Calculated properties

r²SCAN gives a (311)-oriented PmAu5 surface [F-43m, cubic] an E_surf of 0.98 J/m².

r²SCAN gives a (11-23)-oriented Sr3Nb2O8 surface [R-3m, rhombohedral] an E_surf of 0.72 J/m².

r²SCAN predicts that the (010) surface of Hf3CP [Cmcm] has an E_surf of 1.82 J/m².

r²SCAN predicts that the (331) surface of YNi2 [Fd-3m] (no spin) has an E_surf of 1.61 J/m².

r²SCAN gives a (10-10)-oriented AlZr4N3 surface [P6_3/mmc, hexagonal] an E_surf of 1.78 J/m².

r2SCAN+rVV10 predicts that a (10-12)-oriented TlSnTe2 surface [P-3m1, trigonal] has an E_surf of 0.35 J/m².

r²SCAN predicts that a (20-1)-oriented CsBiSiS4 surface [P2_1/c, monoclinic] has an E_surf of 0.19 J/m².

r²SCAN predicts that a (01-18)-oriented In3Te2 surface [R-3m, rhombohedral] has an E_surf of 0.25 J/m².

r2SCAN+rVV10 gives a (111)-oriented Ca2AgZn surface [P4/mmm, tetragonal] (remark: perhaps lowered by a distortion) an E_surf of 0.85 J/m².

GGA-PBEsol gives a (001)-oriented Y3Ag3Ga8 surface [Immm, orthorhombic] an E_surf of 1.23 J/m².

r²SCAN gives a (010)-oriented Sr2SnS4 surface [Ama2, orthorhombic] an E_surf of 0.46 J/m².

GGA-PBEsol gives a (110)-oriented Co2ZnSi surface [Fm-3m, cubic] (no spin) an E_surf of 1.89 J/m².

r²SCAN gives the (21-34) surface of Ho3ScO6 [R-3] an E_surf of 1.42 J/m².

r²SCAN gives a (21-37)-oriented Fe6Co surface [R-3m, rhombohedral] an E_surf of 2.70 J/m².

r2SCAN+rVV10 predicts that a (11-2)-oriented Rb2KGdI6 surface [C2, monoclinic] (remark: perhaps lowered by a distortion) has an E_surf of 0.18 J/m².

r²SCAN gives a (110)-oriented Mn3CoSi surface [P2_13, cubic] an E_surf of 1.97 J/m².